Computed values

V substituting for Au at the unstable stacking fault for 1/6[11-2] slip on (111) in Au (gold) (space group #225) was studied in r2SCAN, where its μ(V) at the nearest site to the fault plane equals 2.54 Bohr magnetons and its magnetic moment of the vanadium atom at a site remote from the fault plane equals 2.53 Bohr magnetons.